{"compound": "InGa3S6", "space_group": "P-31m", "method": "r²SCAN+rVV10", "calculated E_g [eV]": 0.00}
{"compound": "Cu3FeSc3RhO9", "space_group": "P3m1", "method": "r²SCAN+U", "shear modulus G [GPa]": 50, "tensile modulus [GPa]": 135}